Q: What does transition-state theory on HSE06-D3(BJ)//r²SCAN+rVV10 with a ωB97M-V cluster correction give for the reaction O-SiHCl2* + N2O → O-SiCl2(OH)* + N2 (oxidant's insertion; following O-H* + SiHCl3 → O-SiHCl2* + HCl; the grafted Si is bonded to one O of the surface) on α-cristobalite SiO2(101) with 4.9 single silanols per nm² (1.63 nm² cell) (remark: not checked against measurements)?
A: The log10 of the rate of crossing the barrier in s⁻¹ (from the gas at 1 Torr, per free site, 100 °C) is -20.8, the log10 of the rate of crossing the barrier in s⁻¹ (from the gas at 1 Torr, per free site, 200 °C) is -15.7, the log10 of the rate of crossing the barrier in s⁻¹ (from the gas at 1 Torr, per free site, 300 °C) is -12.3, the log10 of the rate of crossing the barrier in s⁻¹ (from the gas at 1 Torr, per free site, 400 °C) is -10.0, the log10 of the rate constant of crossing the barrier in s⁻¹ (from the adsorbed state, 100 °C) is -14.3 and the log10 of the rate constant of crossing the barrier in s⁻¹ (from the adsorbed state, 200 °C) is -8.7.

Task: estimate the DFT-r2SCAN result for S substituting for Ni at the Si-terminated NiSi2(111)/N-terminated TiN(111) coincidence interface (areal solute density 1/0.88 nm⁻², commensurate 7:12 surface cells, θ = 10.9°, ε(TiN) = -2.8%, -2.8%) (remark: this method missed its lab check; an idealized interface, with no sites tried inside the TiN; the fracture surfaces are metastable; the conductor would break within itself first).
Answer: Rice-Wang change in the work of separation per solute atom (negative if embrittling) (solute on the NiSi2 fracture surface) -2.73 eV and change in the work of separation per area (solute on the NiSi2 fracture surface) -0.50 J/m²

Task: estimate the DD-RSH-CAM result for Li substituting for Si (Li_Si) in zircon-type ZrSiO4.
Answer: lowest stable charge -3 e

Task: estimate the DFT-r2SCAN result for a Zn atom (bonded to 4 O; 3.79 Å from the defect) at an O vacancy holding two H (charge 0; as two H on metals; the missing O was bonded to 2 Ga and 1 Zn; nearest metals Zn at 1.7 Å, Ga at 2.3 Å, Ga at 2.3 Å, Zn at 3.4 Å and Ga at 3.4 Å) in amorphous Ga-Zn oxide (Ga:Zn = 1:2) (remark: not checked against measurements; a learned potential made the glass; with the core hole its sign may differ).
Answer: initial-state Zn 1s binding-energy shift (relative to its element's mean in the defect-free film) 0.44 eV and initial-state Zn 1s binding-energy shift (relative to the same atom without the defect) 0.00 eV

Task: estimate the r²SCAN+rVV10 result for a free-standing (-111) film of 6 cation layers cut from monoclinic (P21/c) HfO2 (with 2 H2O taken up on each face, doped with 2 N for O and 1 O vacancy per 44 Å² cell, dopants in the second cation layer) (remark: not checked against measurements).
Answer: mean change on doping in the bond vectors of cation layer 1 (counted from the face near the dopants) 0.15 Å, mean change on doping in the bond vectors of cation layer 2 (counted from the face near the dopants) 0.43 Å, mean change on doping in the bond vectors of cation layer 3 (counted from the face near the dopants) 0.03 Å, mean change on doping in the bond vectors of cation layer 4 (counted from the face near the dopants) 0.01 Å, mean change on doping in the bond vectors of cation layer 5 (counted from the face near the dopants) 0.00 Å and mean change on doping in the bond vectors of cation layer 6 (counted from the face near the dopants) 0.00 Å

Task: estimate the RPBE result for a Ge DB (Ge_2Si back-bonded) near SiO2/relaxed Si0.25Ge0.75(001) (0.5 Å into the Si0.25Ge0.75 from interface 2, total charge 0, reaction: Ge• + HCl → Ge-Cl + H) (remark: one path at one site in one model; not checked against measurements).
Answer: energy of the initial state relative to the neutral dangling bond alone and HCl in the gas 0.42 eV, energy of the final state relative to the neutral dangling bond alone and HCl in the gas 1.80 eV and reaction energy from separated reactants to separated products 1.55 eV

Q: What does DFT-PBEsol give for Au at the Σ3 (112)[1-10] symmetric tilt grain boundary in bcc Mo (one solute atom per 0.73 nm²) (remark: only its sign in r2SCAN was checked against measurements)?
A: The Rice-Wang change in the work of separation per solute atom (negative if embrittling) (solute left where the cleavage finds it) is -1.27 eV.

Task: estimate the PBE0-D3(BJ)//ωB97X-D3(BJ) result for the gas-phase ligand exchange BHCl2 + BH3 → BH2Cl + BH2Cl (remark: not checked against measurements).
Answer: reaction enthalpy at 298 K -10.0 kJ/mol